First-principles data

ωB97M-V//ωB97X-D3(BJ) predicts that the gas-phase dissociative electron attachment e⁻ + GeMe3(OAc) → GeMe2(OAc) + CH3⁻ (remark: not checked against measurements) has a 0 K thermochemical limit for the reaction of 3.43 eV.